DFT results

Within DFT (PBEsol), Al₃MnSi₂Zr₃ (space group P6̄2m) is found to have a formation energy of -0.65 eV/atom.

Within MACE-MPA-0 (machine-learned potential), FeSnTe₄Tl₂ (space group I4̄2m) is found to have a formation energy of -0.17 eV/atom.

BaCaCd₈Co₄Mg₄Sr₂ (space group I4/mmm) was studied in hybrid DFT (HSE06), where its formation energy equals 0.15 eV/atom.

Ga₂NbTa₂ (space group P4/mbm) was studied in DFT (r2SCAN), where its formation energy equals -0.37 eV/atom.

S₃V₂ (space group R3̄c) was studied in SCAN (remark: doubtful: it includes the strain energy of another functional's geometry), where its formation energy equals -1.05 eV/atom.

CoRuSc₄ (space group P4/mmm) was studied in BLYP (remark: doubtful: it includes the strain energy of another functional's geometry), where its formation energy equals -0.41 eV/atom.

FeIr₂NiTa₂Zn₂ (space group P4̄m2) was studied in DFT (r2SCAN) (remark: doubtful: it relaxed to a cell whose proportions differ from the given one's by over 8%), where its formation energy equals -0.35 eV/atom.

Within PET-MAD-S 1.6 (machine-learned potential), CaCu4P2 (space group P42/mnm) is found to have a formation energy of -0.51 eV/atom.

GeMnTaV (space group F4̄3m) was studied in DFT (r2SCAN) (remark: doubtful: a missing or small moment may come from starting with too little spin, or none), where its formation energy equals 0.18 eV/atom.

CaGe₄LaRh₄ (space group P4/mmm) was studied in DFT (PBEsol), where its formation energy equals -0.88 eV/atom.

InO₇Ti₂Y (space group Imma) was studied in BLYP (remark: doubtful: it includes the strain energy of another functional's geometry), where its formation energy equals -2.96 eV/atom.

Within DFT (r2SCAN), Au₂CaSn₇ (space group I4/mmm) is found to have a formation energy of -0.10 eV/atom.